First-principles data

crystal  symmetry  case  functional  remark  result
TiRu$_{2}$Si (titanium ruthenium silicide)  Fm$\bar{3}$m  (110) surface plane, 6.3 Å thick layer  r2SCAN meta-GGA  -  DOS near E$_{F}$ (about ±0.2 eV) 0.564 states/eV per atom
ferroelectric LiNbO3  R3c  In substituting for Li, 1 in 8  MACE-MPA-0 (machine-learned potential)  -  substitutional energy 1.8 eV
CsPbBiCl$_{6}$ (cesium lead bismuth chloride)  P312  -  PET-OMat-S (machine-learned potential)  without LO-TO splitting  highest Γ-point phonon frequency 233 1/cm
intermetallic RhCu$_{2}$Al$_{4}$  Cmmm  neutral copper antisite on the rhodium site, 42-atom supercell, referenced to the pure elements  mBEEF  doubtful: it includes the strain energy of another functional's geometry  E$_{form}$ 2.3 eV